Calculated properties

[SCAN] In5Sb3S3 (space group Pmm2) (remark: doubtful: it includes the strain energy of another functional's geometry): enthalpy of formation = -0.37 eV atom⁻¹
[HSE06 hybrid DFT] Pt2NiSi4 (space group R-3m), (11-20) surface, 3.8 Å film: DOS within ~0.2 eV of EF = 0.238 states/eV per atom
[r2SCAN meta-GGA] BaH4O2Br2 (space group C2/c): enthalpy of formation = -1.61 eV atom⁻¹; vs observed: formation enthalpy -1365 kJ/mol (monoclinic, 298 K)
[M05] Cs2US4 (space group I4/mmm): calculated largest gap near EF = 2.610 eV, calculated highest occupied to lowest unoccupied eigenvalue gap = 2.610 eV
[r2SCAN meta-GGA] Pd6Cu2B (space group Fm-3m), Ni substituting for Pd, 1 in 24: substitution energy E_sub = 0.54 eV
[HSEsol] Cu2SnTe3 (space group Cm), Si substituting for Cu (Si_Cu), 1/10 substitution: DOS within ~0.4 eV of EF = 0.173 states/eV per atom
[DFT (PBEsol)] cubic Laves phase TiCo2, Ag substituting for Co (Ag_Co), 1/16 substitution: substitution energy E_sub = 1.98 eV
[r2SCAN meta-GGA] Hf3Zr3CN3 (space group P1), Ta substituting for Zr (Ta_Zr) (next to 2 C and 4 N), 1/9 substitution (remark: doubtful: the cell's symmetry or starting geometry may have kept it from a lower structure): a-axis length = 3.229 Å, cell length b = 5.596 Å, cell length c = 8.161 Å